crystal  system  functional  remark  result
a (110) superlattice of rock-salt MgO and BeO  5 and 1 cation planes in turn, stress-free, space group Pm  r²SCAN+rVV10  not checked against measurements  effective co-ordination number of beryllium 3; maximum Be displacement from the ideal position 0.88 Å; maximum O displacement from the ideal position 0.26 Å
t-phase HfO2 (P42/nmc) with 3.12% Be (cation-site basis) and 1.56% compensating O vacancies (O-site basis)  clamped to the polar phase's (111) plane at 0% biaxial strain, in its own lowest orientation, one quasi-random Hf31BeO63 cell  r²SCAN+rVV10  the tetragonal cell is distorted, and is tetragonal only on average  ECN(Be) 3.8; average length of bonds to Be 1.660 Å; ECN(Hf) 6.5; average length of bonds to Hf 2.128 Å; ECN(O) 3.2; average length of bonds to O 2.104 Å
Be-doped polar orthorhombic ZrO2 (Pca2₁) with Be on 3.12% of cation sites and charge-compensating vacancies on 1.56% of O sites  (001) film at 0% biaxial strain, one quasi-random Zr31BeO63 cell  r²SCAN+rVV10  -  ECN(Be) 3.0; average length of bonds to Be 1.564 Å; ECN(Zr) 6.6; average length of bonds to Zr 2.141 Å; ECN(O) 3.3; average length of bonds to O 2.114 Å
tetragonal (P42/nmc) HfO2 with Be on 3.12% of the cation sites and compensating vacancies on 1.56% of the O sites  stress-free, one quasi-random Hf31BeO63 cell  r²SCAN+rVV10  the tetragonal cell is distorted, and is tetragonal only on average  ECN(Be) 3.8; average length of bonds to Be 1.660 Å; ECN(Hf) 6.5; average length of bonds to Hf 2.127 Å; ECN(O) 3.2; average length of bonds to O 2.103 Å
Be-substituted Pbca ZrO2 (antipolar orthorhombic), Be/(all cations) = 3.12%, compensating O vacancy site fraction = 1.56%  stress-free, one quasi-random Zr31BeO63 cell  r²SCAN+rVV10  -  ECN(Be) 3.0; average length of bonds to Be 1.569 Å; ECN(Zr) 6.7; average length of bonds to Zr 2.145 Å; ECN(O) 3.3; average length of bonds to O 2.115 Å
cell of 16 MgO formula units in the NaCl structure with 1 Be substituting for Mg  (111) film at -2% biaxial strain, space group Cm  r²SCAN+rVV10  not checked against measurements  effective co-ordination number of beryllium 3; maximum Be displacement from the ideal position 0.54 Å; maximum O displacement from the ideal position 0.13 Å
Be-doped polar orthorhombic ZrO2 (Pca2₁) with Be on 9.38% of cation sites and charge-compensating vacancies on 4.69% of O sites  stress-free, one quasi-random Zr29Be3O61 cell  r²SCAN+rVV10  a more distorted form of the stress-free polar phase is lower  ECN(Be) 3.3; average length of bonds to Be 1.602 Å; ECN(Zr) 6.4; average length of bonds to Zr 2.132 Å; ECN(O) 3.0; average length of bonds to O 2.060 Å
wurtzite BeO with 41.7% Mg on the cation sublattice  stress-free, one quasi-random Be28Mg20O48 cell  r²SCAN+rVV10  -  ECN(Be) 3.8; average length of bonds to Be 1.666 Å; ECN(Mg) 4.0; average length of bonds to Mg 1.937 Å; ECN(O) 3.2; average length of bonds to O 1.724 Å
a (111) superlattice of rock-salt MgO and BeO  1 and 1 cation planes in turn, stress-free, space group R32  r²SCAN+rVV10  not checked against measurements; the rock-salt cell is probably only metastable; the structure is a saddle, not a minimum  effective co-ordination number of beryllium 3.7; maximum Be displacement from the ideal position 0.41 Å; maximum O displacement from the ideal position 0.17 Å
Be-substituted Pbca Hf0.5Zr0.5O2 (antipolar orthorhombic), Be/(all cations) = 9.38%, compensating O vacancy site fraction = 4.69%  stress-free, one quasi-random Zr15Hf14Be3O61 cell  r²SCAN+rVV10  -  ECN(Be) 3.0; average length of bonds to Be 1.563 Å; ECN(Hf) 6.5; average length of bonds to Hf 2.116 Å; ECN(Zr) 6.6; average length of bonds to Zr 2.141 Å
t-phase Hf0.5Zr0.5O2 (P42/nmc) with 3.12% Be (cation-site basis) and 1.56% compensating O vacancies (O-site basis)  clamped to the polar phase's (111) plane at -2% biaxial strain, in its own lowest orientation, one quasi-random Zr16Hf15BeO63 cell  r²SCAN+rVV10  the tetragonal cell is distorted, and is tetragonal only on average  ECN(Be) 3.9; average length of bonds to Be 1.672 Å; ECN(Hf) 6.4; average length of bonds to Hf 2.119 Å; ECN(Zr) 6.5; average length of bonds to Zr 2.141 Å